formula & method & remark & reaction energy E_rxn, non-interacting separate adsorbates [eV] \\
\hline
decomposition of surface-bound CH2NH to surface-bound CH2N and hydrogen adatom on Ru(10-11) & optB88-vdW//rev-vdW-DF2 & not checked against measurements & -0.27 \\
splitting of Mo(CH2CHCH2)(CO)2* into co-products Mo(CH2CHCH2)(CO)* and CO* on the (110) face of molybdenum & r²SCAN+rVV10//rev-vdW-DF2 & this method puts whole depositions too far uphill & 0.08 \\